Calculated properties

According to DFT-PBEsol, CoPd2Ge5Sb3 in P1 (remark: doubtful: the cell and its end members may not have kept one structure) has an energy of mixing ΔE_mix (reference states: CoPd2Sb8 and CoPd2Ge8, both in space group P-1) of 38.30 meV atom⁻¹.